Simulation summary

## LiGaAlSbO6 (Pna21, orthorhombic)
r2SCAN+rVV10 results
magnetization M: 0.0 Bohr magnetons per atom